{"compound": "oxygen-vacancy–nitrogen complex near the interface of an amorphous ZrO2 film on amorphous SiO2", "system": "depth in a-ZrO2 = 0.3 Å, relative to interface 1", "method": "HSE06", "remark": "one site in one model; a lower structure may be missing; the passivant doesn't stay bonded at the defect; includes a wider rearrangement of the stack; an unsure charge correction; not checked against measurements", "binding energy (positive if bound) relative to a free N atom (Fermi level at the VBM of amorphous ZrO2) [eV]": 4.63}